## amorphous In-Ga oxide (In:Ga = 3:1), O atom (neighbours In at 2.13 Å (which has 6 O), In at 2.17 Å (6 O), In at 2.26 Å (6 O), In at 2.39 Å (5 O); 3.6 Å from the defect) at interstitial H (charge -1; as H on metal; nearest metals In at 1.9 Å, In at 2.0 Å, Ga at 3.0 Å, In at 3.1 Å and In at 3.4 Å)
HSE06 ΔSCF on r²SCAN geometries results
remark: not checked against measurements; a learned potential made the glass; usually not the lowest form at this charge; includes a lasting rearrangement of the glass; without the cell's charged background, about 0.2 eV higher per unit of positive charge
O 1s core-level binding energy shift relative to the O average in the defect-free film: -0.15 eV

## cubic BAs (space group F-43m), vacancy of As, in its lowest form at each charge
hybrid DFT (HSE06) results
remark: the same atoms are lower as another defect; not checked against measurements
charge-state transition level (+/0) referenced to the VBM: 0.86 eV
pressure dependence of the (+1/0) level above E_V, d(E_T − E_V)/dP: -7 meV/GPa
pressure dependence of the (+1/0) level depth below E_C, d(E_C − E_T)/dP: 0 meV/GPa

## zinc-blende BP, Si on the B site (Si_B), net charge +1 e
DFT-PBEsol results
radial distance R of the 4 nearest P atoms from Si: 2.16 Å
Si–P bond-stretching stiffness for each of the 4 P atoms closest to Si: 14.2 eV/Å²

## cod adsorbed on Cu(111), cod: 1,5-cyclooctadiene
r²SCAN+rVV10//rev-vdW-DF2 results
remark: the same calculation in rev-vdW-DF2 missed its lab check
adsorbate binding energy (negative = attractive): -0.95 eV
E_form using CH₄ gas and H₂ gas as references: 8.26 eV

## monolayer MoS₂ with an adsorbed Nb_2 cluster, lowest-lying isomer found, unreacted with the support
DFT-PBEsol results
remark: the same calculation in r2SCAN+rVV10 missed its lab check; the program warned about an electronic state; a cluster changed between flat and heaped in this method; the heaped form may be barely stable, or a saddle
E_b = [n E_adatom/slab − E_cluster/slab − (n − 1) E_slab]/n: 1.31 eV
detachment energy of one atom to an isolated adatom: 2.63 eV
formation energy per metal atom (reference: bulk metal): 3.20 eV
average energy per atom needed to remove all atoms of the cluster from the surface to vacuum as free atoms: 4.51 eV

## amorphous In-Ga-Zn oxide (In:Ga:Zn = 2:1:1), Ga atom (bonded to 4 O; 3.34 Å from the defect) at an O vacancy holding one H (charge +1; as H on metal; the missing O was bonded to 1 In, 1 Ga and 1 Zn; nearest metals Ga at 1.8 Å, In at 2.3 Å, Zn at 2.6 Å, Ga at 3.3 Å and Zn at 3.5 Å)
DFT (r2SCAN) results
remark: not checked against measurements; a learned potential made the glass; without the cell's charged background, about 0.2 eV higher per unit of positive charge; with the core hole its sign may differ
initial-state ΔBE(Ga 1s) vs. the Ga mean in the defect-free film: 0.13 eV
defect-induced initial-state shift in the Ga 1s binding energy of the same atom: 0.04 eV

## amorphous InGaZnO₄ (a-InGaZnO₄), Ga atom (bonded to 5 O; to 4 O without the defect; 2.25 Å from the defect) at interstitial H (charge -1; as a hydroxyl; nearest metals Ga at 2.2 Å, Zn at 2.4 Å, Ga at 2.4 Å, In at 2.9 Å and Ga at 3.0 Å)
DFT (r2SCAN) results
remark: such values missed their lab check; a learned potential made the glass; metals trap two of the electrons, and in HSE06 such forms are almost never as stable as charge +1; includes a lasting rearrangement of the glass
NQCC C_Q for Ga-71: 17.2 MHz
η_Q: 0.56

## GaN, As on the N site neighboring a H interstitial (As_N–Hᵢ), net magnetization 1 μB (q = 0), 0 μB (q = -1), metastable geometry for q = 0
HISS results
remark: one charge is never the lowest (negative U); this method missed its lab check
charge-state transition level (0/−) referenced to the VBM: 2.03 eV
charge-state transition level (0/−) under the CBM: 2.03 eV

## α-quartz SiO2 (space group P3221), S on O's site, net spin 1 μB at charge +1 and 0 μB at charge 0
hybrid DFT (HSE06) results
remark: such energies were too low in their lab check
photon energy of vertical emission on electron capture at charge +1, if radiative: 5.15 eV
E_abs for electron photoemission to the conduction band from q = 0 (vertical): 7.29 eV
vertical emission energy for radiative capture of a hole by the defect in charge state 0: 0.53 eV
Franck-Condon photoionization energy for hole release from charge +1: 2.67 eV

## amorphous HfO₂ film surface with an areal OH density of 6.7/nm², reaction [C5H7O2]* + MoCl5 → Cl* + [C5H7O2]MoCl4* at a full inhibitor layer of acetylacetone (enol) (bound by Hacac + OH* → C5H7O2* + H2O; 3.3 per nm²), less one molecule per cell,, lateral cell area 1.19 nm², under 10 Pa of gas
transition-state theory on rev-vdW-DF2//r²SCAN+rVV10 results
remark: not checked against measurements; its electronic state is in doubt; one patch of a glass that a learned potential made; the product can fall back, so it assumes a further step that takes 1 s; with estimated vibrations
log10 of net reaction events per site per second at 250 °C, disregarding competing reactions: -13.8
log10 of net reaction events per site per second at 400 °C, disregarding competing reactions: -13.8
log10 of net reaction events per site per second at 550 °C, disregarding competing reactions: -13.8

## reactant adduct in the vapor-phase ligand-exchange step AlF₃ + AlH(CH₃)₂ → AlHF₂ + Al(CH₃)₂F, singlet state
PW6B95-D3(BJ)//ωB97X-D3(BJ) results
remark: not checked against measurements
H(298 K) − ΣH(free reactants, 298 K): -160.5 kJ/mol

## reactant complex of the gas-phase reaction Si(CH3)2(N(CH3)2)2 + C6H5OH → Si(CH3)2(OC6H5)(N(CH3)2) + HN(CH3)2, singlet; second reactant: a molecular model of a phenolic hydroxyl; surface modeled: an oxidised carbon mask, or a resist
PW6B95-D3(BJ)//ωB97X-D3(BJ) results
remark: not checked against measurements
H(298 K) − ΣH(free reactants, 298 K): -34.5 kJ/mol

## O interstitial in amorphous In-Ga-Zn-O (In:Ga:Zn = 1:3:2), peroxo site, q = 0 geometry: d(O–Ga) = 1.89 Å, d(O–In) = 2.13 Å, d(O′–Ga) = 1.93 Å, d(O′–In) = 2.55 Å
HISS results
remark: a learned potential made the glass; not checked against measurements, and a related check on crystals missed; a single hole may be bound too weakly; one site in one model
effective correlation energy U_eff: -1.31 eV

## gaseous CClBr2I, name: dibromochloroiodomethane
B2GP-PLYP-D3(BJ)//ωB97X-D3(BJ) results
remark: not checked against measurements
E(neutral) − E(anion) with both at the neutral equilibrium geometry: 0.89 eV
electron affinity E(optimized neutral) − E(optimized anion): 1.79 eV
vertical electron detachment energy of the anion: 2.67 eV

## gaseous AlH(hmds), name: (bis(trimethylsilyl)amido)hydridoaluminium
ωB97M-V//ωB97X-D3(BJ) results
remark: not checked against measurements
electron affinity E(optimized neutral) − E(optimized anion): 1.41 eV

## gas-phase reaction WO2Cl2 → WOCl2 + O
r²SCAN-D4//PBE0-D3(BJ) results
remark: not checked against measurements; a ground state's spin is unsure
BDE at 298 K: 701.5 kJ/mol

## breaking of the Ge-Si bond in a cluster model of SiGe, Ge(SiH₃)(OH)₂-SiH₃, on reaction with F⁻ in the aqueous phase, 3 additional explicit water molecules, 1 M etchant, associative mechanism
ωB97M-V/SMD//B3LYP-D4 results
remark: this method missed its lab check
relative electronic energy of the pre-reactive complex (separated reactants set to zero): -49.2 kJ/mol
electronic energy of transition state 1 (germanium–fluorine bond formation) referenced to the infinitely separated reactants: -28.2 kJ/mol
ΔE_elec of the first intermediate (adduct) vs. separated reactants: -38.2 kJ/mol
second-step (Ge–Si bond scission) transition-state electronic energy relative to the reactants at infinite separation: 51.1 kJ/mol
electronic energy change from the isolated reactants to the second intermediate (bond cleaved, center bearing a new group): 54.7 kJ/mol
ΔE(TS3, H transfer) relative to isolated reactants: 70.9 kJ/mol

## the aqueous cleavage of the Si-O bond of Si(OH)F2-OSi(OH)3 (a cluster model of SiO2) by HF with H3O⁺, 3 further explicit waters, etchant at 1 mol/L, its parts already together, associative path
PBE0-D3(BJ)/SMD//B3LYP-D4 results
remark: this method missed its lab check; the change with temperature is unreliable
log10 of the pseudo-first-order Eyring rate constant per bond in s⁻¹ at 80 °C and 1 mol/L preassociated etchant: 4.7

## beta-NbPd₃ (space group Pmmn), r²SCAN meta-GGA geometry, axes labelled b, a, c from longest to shortest
HSE06 + Boltzmann transport with a constant mean free path results
remark: the same calculation in r2SCAN missed its lab check; so anisotropic that a polycrystal's value can lie far from the mean
effective carrier density derived from the magnitude of the averaged Hall coefficient at 295 K: 3.65 ×10²² cm⁻³
Hall mobility per nm of mean free path at 295 K: 0.818 cm2/V·s

## gas-phase reaction SiI3OCH(CH2N(CH3)2)(CH3) → SiI3OC(CH2)(CH3) + HN(CH3)2
RPBE//PBE0-D3(BJ) results
remark: not checked against measurements
ΔH_298K of reaction: 15.1 kJ/mol

## pristine Ru(0001), AlCl3 adsorbed on a full inhibitor layer of butanethiol (bound by BuSH → C4H9S* + ½ H2; 5.7 per nm²), 1.57 nm² periodic slab model
r²SCAN+rVV10 results
smallest separation between an Al atom of the molecule and an C atom of an inhibitor: 2.50 Å
precursor Al height relative to the top of the undisturbed layer (highest heavy atom): 1.8 Å
net Bader charge on the adsorbed molecule: 0.01 e

## substitutional Al on the Sn site in freestanding 1T-SnSe₂ monolayer
r²SCAN+rVV10 with spin–orbit coupling results
remark: such values missed their lab check
charge-state transition level (2+/+) referenced to the VBM: -0.38 eV
charge-state transition level (2+/+) under the CBM: 1.46 eV
defect level ε(+2/+1) with respect to the vacuum level: -6.68 eV
charge-state transition level (+/−) referenced to the VBM: 0.32 eV
charge-state transition level (+/−) under the CBM: 0.75 eV
defect level ε(+1/-1) with respect to the vacuum level: -5.97 eV

## the gas-phase dissociative electron attachment e⁻ + InMeCl2 → InCl2 + CH3⁻
CCSD(T)//ωB97X-D3(BJ) results
remark: not checked against measurements
thermodynamic energy threshold E_thr at 0 K: 2.64 eV

## reaction Rh(CH2CHCH2)3(g) + 3/2 Al(CH3)2Cl(g) → RhAl(s) + 1/2 AlCl3(g) + 3 CH3CHCH2(g) + 3/2 C2H2(g) + 3/2 H2(g)
RPBE//rev-vdW-DF2 results
remark: this method missed its lab check, putting depositions too far uphill
ZPE-uncorrected reaction energy (electronic energies only): 0.47 eV
Gibbs free energy of reaction at 200 °C and 1 bar partial pressure of each gas: -2.52 eV
Gibbs free energy of reaction at 300 °C and 1 bar partial pressure of each gas: -3.07 eV
Gibbs free energy of reaction at 400 °C and 1 bar partial pressure of each gas: -3.61 eV